First-principles data

formula	space group	case	method	result
CsICl6	R-3	-4.5% biaxial strain in the (0001) plane, other dimensions held	DFT (PBEsol)	strong optical absorption onset E_onset at 10 μm⁻¹ 2.364 eV; R(589 nm) 27.21 %; real refractive index (589 nm) 3.181; extinction coefficient k at 589 nm 0.007; real refractive index (193 nm) 1.398; extinction coefficient k at 193 nm 0.000
orthorhombic carbon tetraiodide (CI4)	Fdd2	-	r2SCAN+D3(BJ)	mean atomic volume 39.0 Å3/atom
trigonal W5MoN6	P3m1	-2% isotropic strain within the (0001) plane	DFT (PBEsol)	mean atomic volume 11.2 Å3/atom
hexagonal BaNbB4	P6/mmm	-	HSE03	density of states within about 0.2 eV of the Fermi energy 0.262 states/eV per atom
rhombohedral IGZO (InGaZnO4)	R3m	+3% isotropic strain within the (11-20) plane	BLYP	directionally averaged hole effective mass (harmonic mean) 0.817 m_e; total energy per atom referenced to zero strain 15.63 meV per atom; average in-plane normal stress (+ tensile, − compressive) 6.487 GPa
inverse Heusler Fe2CoSi	F-43m	+3% biaxial strain in the (001) plane	DFT (LDA)	atomic orbital magnetic moment (most magnetic element) 0.028 Bohr magnetons; total energy per atom referenced to zero strain 15.72 meV per atom; average in-plane normal stress (+ tensile, − compressive) 8.833 GPa
rhombohedral ordered LuTe0.5S0.5	R-3m	-	PET-OMat-S (machine-learned potential)	Voigt–Reuss–Hill shear modulus 35.71 GPa; Young's modulus E in the Hill approximation 93.17 GPa; elastic stiffness c11 120.3 GPa; elastic stiffness c12 48.54 GPa; elastic stiffness c13 62.78 GPa; elastic stiffness c33 129.3 GPa
orthorhombic Mn4CoPdNi2	Cmmm	pressurized to 10 GPa	DFT (PBEsol)	net magnetization 0.10 μB per atom